Ni9Ge2Sb [P4/mmm] by r²SCAN => V/N 11.5 Å³/atom